Computed values

## monoclinic HfO2, Sc_Hf–H_i, charge -1, spin 1/2, about C1 symmetry, nucleus: Sc with 7 O at 2.10 to 2.23 Å and 1 H at 2.38 Å, part of the defect, 4.14 Å from the atom with the most spin
DD-PBE0 on HSE06 geometries results
remark: not checked against measurements; this charge is never the stable one
⁴⁵Sc quadrupolar coupling constant C_Q: 5.40 MHz

## monoclinic ZrO2, Sc_Zr–Y_Zr, charge -1, spin 1/2, about C1 symmetry, nucleus: Sc with 7 O at 2.08 to 2.28 Å, part of the defect, 2.15 Å from the atom with the most spin
r²SCAN on HSE06 geometries results
remark: not checked against measurements; this charge is never the stable one
⁴⁵Sc quadrupolar coupling constant C_Q: 6.58 MHz

## alpha-Al2O3, Sc_Al, charge +1, spin 1/2, about C1 symmetry, nucleus: Sc with 6 O at 1.98 to 2.12 Å, part of the defect, 4.29 Å from the atom with the most spin
HSE results
remark: not checked against measurements
⁴⁵Sc quadrupolar coupling constant C_Q: -18.4 MHz
asymmetry parameter η: 0.40